Calculated properties

Si2H6 adsorbed on Si(100)-(2×1), with one Cl on each dimer atom, coverage 0.85 per nm², intact by ωB97M-V//r2SCAN+rVV10 (remark: not checked against measurements; at best metastable, as a reacted form is lower in r2SCAN+rVV10) → adsorption energy (negative if bound) -0.27 eV
atomic N adsorbed on bare monoclinic HfO₂(1̄11), coverage 0.76 per nm² by HSE06-D3//r2SCAN+rVV10 (remark: not checked against measurements; a bond of the surface opens) → adsorption energy (negative if bound) -2.05 eV, adsorption energy (against half a free N2 molecule) 2.86 eV
SiHCl3 adsorbed on bare α-quartz SiO2(0001), closed by siloxane bridges, coverage 0.70 per nm², intact by rev-vdW-DF2//r2SCAN+rVV10 (remark: not checked against measurements) → adsorption energy (negative if bound) -0.30 eV
adsorption structure of ZrCl₄ on bare, non-hydroxylated α-Al₂O₃(0001), coverage 0.73 per nm², intact by r2SCAN+rVV10 (remark: not checked against measurements) → adsorption energy (negative if bound) -4.38 eV